DFT-r2SCAN predicts that O4RaRu (I41/amd) has a calculated E_gap of 1.00 eV.
DFT-HSE06 gives As6Br2CaHg3O18 (P1) a calculated minimum direct energy gap of 2.90 eV.
DFT-r2SCAN predicts that In3O3Sc (Cm) has a formation energy from the elements of -1.92 eV atom⁻¹.
DFT-r2SCAN gives In2IrO6 (P312) a volume per atom of 12.2 Å³/atom.
DFT-HSE06 gives K2BC3N3 (Fdd2) a calculated minimum direct energy gap of 3.44 eV.
r2SCAN+rVV10 gives AgFe5Se2 (Cmcm) a magnetic moment of 0.00 Bohr magnetons per atom.
DFT-r2SCAN gives a (11-22)-oriented Fe2Mn6Nb3Zr surface (P3m1) a γ_surf of 2.23 J m-2.
DFT-r2SCAN gives AlAs3BaFeLi2 (Pmmn) a shear modulus of 35 GPa and a modulus of elasticity of 85 GPa.
r2SCAN+rVV10 gives InNbRuS5 (I41/amd) a crystal density of 4.88 g cm⁻³, an E_hull (compound itself excluded from the hull) of 103 meV per atom, an atomization energy per atom of 4.79 eV atom⁻¹ and a density of states at the Fermi level of 0.31 per eV per atom.
DFT-r2SCAN gives Co7Pd2S8 (R3m) a crystal density of 5.71 g cm⁻³, an E_hull (compound itself excluded from the hull) of 88 meV per atom, an atomization energy per atom of 4.21 eV atom⁻¹ and a density of states at the Fermi level of 0.50 per eV per atom.
r2SCAN+rVV10 predicts that AlHLiO (Cm) has a formation energy from the elements of -1.60 eV atom⁻¹.
PBEsol+DMFT at 600 K with a fixed double counting, paramagnetic gives Ni3Ti (R-3m) a band gap of the paramagnetic state from DMFT of 0.0 eV, a mass enhancement m*/m from DFT+DMFT of 1.29, a DMFT electronic specific heat coefficient per formula unit of 3.8 mJ/(mol K²), a largest DMFT instantaneous local moment m_inst along the spin quantisation axis of 1.61 μ_B and a largest long-lived local moment of the paramagnet along a single axis from dynamical mean-field theory of 0.05 μ_B.
r2SCAN+rVV10 gives Cr2S5Y2 (P2/c) a formation energy from the elements of -1.70 eV atom⁻¹.
DFT-HSE06 predicts that N5NbNiTi2 (Cm) has a magnetic moment of 0.00 Bohr magnetons per atom.
r2SCAN+rVV10 gives PdTe5 (P2/m) a shear modulus of 21 GPa and a modulus of elasticity of 53 GPa.
PBEsol+DMFT at 600 K with U = 6.6 eV and a fixed double counting gives NiPd3S (R-3c) (u: 6.6, double counting: fixed, bands: pbesol, kelvin: 600) a magnetic-ion contribution to the states at the poorer edge of the DMFT gap (0 if there is no gap or a wide band sets it) of 0.00 %.